Calculated properties

compound  symmetry  functional  remark  energy of mixing from Cu3Ge and Cu3Al in the Pm-3m structure [meV/atom]
Cu12AlGe3  Im-3m  WC  doubtful: it includes the strain energy of another functional's geometry  3.280